DFT results

At the r2SCAN level, Hf₄TiZr₃ (No. 31) shows a volume of 22.2 Å³ per atom.
According to r²SCAN+SOC, HfIr₃Ru₃Sc₃Zr₂ (No. 44) has a volume of 16.9 Å³ per atom.